Ta5W17GeSb (I4mm) by r2SCAN meta-GGA -> mean surface energy of the equilibrium shape 0.71 J/m², share of the equilibrium shape on its main form of face 84 %, flatness of the equilibrium shape 10.17, elongation of the equilibrium shape 1, sphericity of the equilibrium shape 0.44